Computed values

Zr₄CS (#10) / r2SCAN / Debye temperature Θ_D from the average sound velocity 403.8 K
AlVO4 (C2/m) / PBEsol / Debye temperature Θ_D from the average sound velocity 720.0 K
Zn4SSeTe2 (Amm2) / Stillinger-Weber (force field) / Debye temperature Θ_D from the average sound velocity 286.2 K
Ba₂SrPd intermetallic (#71) / PBEsol / Debye temperature Θ_D from the average sound velocity 136.1 K
TaVFe intermetallic (#74) / r2SCAN / Debye temperature Θ_D from the average sound velocity 383.1 K
La₂Zn₂AlIn intermetallic (#8) / MACE-MPA-0 (machine-learned potential) / Debye temperature Θ_D from the average sound velocity 252.4 K
TiRuFeAl intermetallic (#216) / PBEsol / Debye temperature Θ_D from the average sound velocity 521.0 K
magnesium zirconium nitride (MgZr₂N) (#160) / PBEsol / Debye temperature Θ_D from the average sound velocity 402.6 K